Computed values

## clean Si(001)-(2×1), reaction AsH3(g) → AsH2* + H* (dissociative adsorption; AsH2 goes to the Ga atom and H to the Si atom) at the two atoms of one dimer (bare Si and bare Ga), surface cell area 2.36 nm²
HSE06-D3(BJ)//r²SCAN+rVV10 results
remark: r2SCAN+rVV10 missed its lab check on barriers; a lower path may exist; the adsorbed state is at another site
activation barrier (from the adsorbed state): 1.06 eV

## SiO2 on Si(001) under 1.5% biaxial tension, O atom (bonded to 2 Si at 1.63 to 1.64 Å with an angle of 133°; 2.5 Å from the defect's centre; 2.8 Å into the amorphous SiO2 from the interface) at an O vacancy (charge 0; 2.6 Å into the amorphous SiO2 from the interface) in a stack
HSE06 ΔSCF results
remark: atoms' shifts narrowly missed their lab check; one small model of the interface
core-level O 1s binding-energy shift (relative to the same atom without the defect): -0.33 eV

## amorphous MoO3 with an OH density of 4.1 nm⁻², as a model of native Mo oxide, inhibitor layer of butanethiol (bound by BuSH + OH* → C4H9S* + H2O), 1.46 nm² surface unit cell
HSE06-D3(BJ)//r²SCAN+rVV10 results
remark: r2SCAN+rVV10 missed its lab check on layers' densities and losses; one patch of a glass that a learned potential made; this layer may not form
reaction energy per added molecule (from 0 to 0.7 per nm²): -0.28 eV
reaction energy per added molecule (from 0.7 to 1.4 per nm²): -0.41 eV
reaction energy per added molecule (from 1.4 to 2 per nm²): -0.33 eV
reaction energy per added molecule (from 2 to 2.7 per nm²): -0.15 eV
reaction energy per added molecule (from 2.7 to 3.4 per nm²): -0.62 eV

## the reaction (CH3)3CNH2* → CH3C(CH2)(CH3)NH2* + H* on Rh(111) precovered with 7.9 NH per nm², 1.01 nm² cell
harmonic transition-state theory on RPBE//rev-vdW-DF2 results
remark: the layer rearranges into a higher form than its reference, and a lower one may exist; may be too fast, as any rise to the separated fragments isn't counted
log10 of the reaction probability per collision from the gas (300 °C, if the layer doesn't block it): -31.1

## non-crystalline HfO2 layer over a non-crystalline InGaZn4O7 underlayer, O atom (bonded to 1 H at 0.97 Å, 1 Zn at 1.99 Å and 2 Hf at 2.23 to 2.75 Å; bonded to the added H; 0.1 Å into the amorphous InGaZn4O7 from the interface) at an O vacancy with added 2 H (charge +2; 0.1 Å into the amorphous InGaZn4O7 from the interface) in a stack
r²SCAN ΔSCF on HSE06 geometries results
remark: atoms' shifts narrowly missed their lab check; one small model of the interface; includes a wider rearrangement of the stack
core-level O 1s binding-energy shift (relative to the mean line inside the amorphous InGaZn4O7 without the defect): 1.54 eV

## gas-phase dissociative ionization e⁻ + SiH2(OEt)2 → SiH(OEt)2⁺ + H + 2 e⁻
ωB97M-V//ωB97X-D3(BJ) results
remark: not checked against measurements
thermochemical threshold energy at 0 K: 10.11 eV

## fourth transition state in the aqueous cleavage of the Hf-N bond of Hf(NH2)3-NHHf(NH2)3 (a cluster model of a nitrogen-rich nitride of Hf) by HF2⁻, 3 further explicit waters, etchant at 1 mol/L, a path on which the metal first binds the new group; at this point: Hf-N breaks
B3LYP-D4/C-PCM results
Hf-N distance (bond to the leaving group): 3.439 Å
magnitude of the imaginary frequency: 52 cm-1

## the aqueous cleavage of the Ge-O bond of GeH2(SiH3)-OH (a cluster model of SiGe) by F⁻, 3 further explicit waters, etchant at 1 mol/L, associative path
LC-ωPBE-D3(BJ)/SMD//B3LYP-D4 results
remark: this method missed its lab check; the change with temperature is unreliable; rough, as its top isn't a saddle
log10 of the Eyring rate per bond in s⁻¹ (80 °C, 1 mol/L of etchant): -1.4